Simulation summary

| Crystal | Case | Functional | Remark | Result |
|---|---|---|---|---|
| Si | carbon–vacancy pair, net magnetization 1 μB (q = -1), 0 μB (q = -2) | HISS | the spin is unsure; this method missed its lab check | (-/2-) thermodynamic transition level above the valence band edge 1.38 eV; (-/2-) thermodynamic transition level below the conduction band edge 0.04 eV |
| dissociation of adsorbed CH3Cl into adsorbed CH3 and an adsorbed Cl atom on Ni-terminated δ-Ni2Si(100) (axes b < a < c) | - | RPBE//rev-vdW-DF2 | - | forward activation barrier from the adsorbed reactant 0.87 eV; E_TS − E(gas-phase reactant) 0.63 eV |
| low-density a-InGaZnO4 (ρ = 5.53 g/cm³) | 13 O atoms (those within 4 Å of the defect) at an O vacancy holding one H (charge +1; as H on metal; the missing O was bonded to 1 Ga and 3 Zn; nearest metals Ga at 1.9 Å, Zn at 2.1 Å, Zn at 2.7 Å, Zn at 3.3 Å and Zn at 3.4 Å) | DFT-r2SCAN | not checked against measurements; a learned potential made the glass; without the cell's charged background, about 0.2 eV higher per unit of positive charge | mean initial-state O 1s core-level shift (CLS) in binding energy vs. the same atoms without the defect 0.05 eV |
| HF-adsorbed a-HfO2 (2.5 HF/nm², initially bare surface) | reaction HF(g) → HF(surface, split or whole), simulation cell with a 1.20 nm² cross-section parallel to the surface | HSE06//r2SCAN+rVV10 | not checked against measurements; a rebuilt layer, which a real surface needn't reach; one patch of a glass that a learned potential made | mean energy change of the reaction on going from zero to this coverage -1.97 eV; mean energy of reaction for raising the coverage from 0.8 per nm² to this value -1.64 eV |
| HfCl4 adsorbed on a bare anatase TiO2(001) slab | 0.78 intact molecules per nm² | HSE06-D3//r2SCAN+rVV10 | not checked against measurements; the real surface's reconstruction is left out; a bond of the surface opens | adsorption energy E_ads (negative = exothermic) -4.45 eV |
| gaseous Si2Cl6 | name: hexachlorodisilane (HCDS) | binary-encounter-Bethe (BEB) theory on Hartree-Fock orbitals with an ωB97M-V threshold | not checked against measurements | total ionization cross section at an incident electron energy of 12 eV 0.191 Å²; total ionization cross section at an incident electron energy of 15 eV 1.78 Å²; total ionization cross section at an incident electron energy of 20 eV 7.13 Å²; total ionization cross section at an incident electron energy of 30 eV 14.8 Å²; total ionization cross section at an incident electron energy of 50 eV 21.0 Å²; total ionization cross section at an incident electron energy of 70 eV 22.2 Å² |
| β-phase Si3N4(0001) with mixed surface termination, 6.0 NH2 plus 6.0 NH per nm² | etch step (*N)SiF3 + HCOOH(g) → *NH + SiF3(OCHO)(g) (HCOOH breaking the last Si-N back bond; once the site has reacted with 2 HF), simulation cell with a 1.50 nm² cross-section parallel to the surface | rev-vdW-DF2//r2SCAN+rVV10 | not checked against measurements | adsorption energy E_ads prior to reaction, with negative values for exothermic adsorption -0.66 eV; ΔE_rxn (separated reactants → separated products) -0.11 eV; reaction energy to the adsorbed products, referenced to the separated reactants, excluding desorption -0.64 eV; desorption energy of the gaseous reaction product 0.53 eV |
| gaseous InMe2Et | name: ethyldimethylindium | ωB97M-V//ωB97X-D3(BJ) | - | change in cation energy upon geometry optimization from the neutral structure -1.05 eV |